Formula; Symmetry; Case; Functional; Remark; Maximum zone-center phonon frequency (no LO-TO splitting) [cm⁻¹]
β-ZrSi; Cmcm; +1.2% uniaxial strain along [010]; DFT-PBEsol; without LO-TO splitting; 404
CsAgTe; P-6m2; -; PET-MAD-S 1.6 (machine-learned potential); without LO-TO splitting; 130